DFT results

DFT (r2SCAN) predicts that interstitial N paired with W substituting for Al in Al (#225) (108-site supercell, pair separation 4.29 Å, 1 common host neighbor, N coordinated by 4 Al) has a relaxation volume change ΔV_rel on pairing of 0.4 Å^3, a greatest distance moved by a host atom of 0.16 angstrom, a net Bader charge of tungsten of -4.03 e, a nearest W–Al separation of 2.69 angstrom, a displacement of W from the ideal lattice site of 0.01 angstrom and a net Bader charge of nitrogen of -2.47 e.

DFT (r2SCAN) gives interstitial H paired with Cl substituting for Cu in Cu (#225) (pair at 2.46 Å in a cell of 108 lattice sites, no bridging host atoms, 5 Cu in the first shell of H) a relaxation volume change ΔV_rel on pairing of 1.0 Å^3, a greatest distance moved by a host atom of 0.15 angstrom, a net Bader charge of chlorine of -0.61 e, a nearest Cl–Cu separation of 2.36 angstrom, a displacement of Cl from the ideal lattice site of 0.49 angstrom and a net Bader charge of hydrogen of -0.29 e.